DFT results

Task: estimate the DFT-LDA result for S substituting for C (next to 6 Hf) in Hf3NbC4 (R-3m) (1 in 16) (remark: doubtful: it includes the strain energy of another functional's geometry).
Answer: substitutional energy -0.75 eV

Task: estimate the optB88-vdW result for ordered Ga0.8Al0.2Sb0.6As0.4 (Imm2, no. 44).
Answer: enthalpy of formation -0.25 eV per atom

Q: What does r²SCAN give for a neutral Se-site vacancy (site 1 of 4) in ordered W0.25Mo0.75Se2 (Pmm2, no. 25) (24-atom supercell, referenced to the pure elements) (remark: doubtful: it includes the strain energy of another functional's geometry)?
A: The energy of formation is 2.86 eV.

Task: estimate the DFT-LDA result for a two-dimensional structure of PdPtSTe (R3m, no. 160) (2-layer) (remark: doubtful).
Answer: vacuum work function 5.78 eV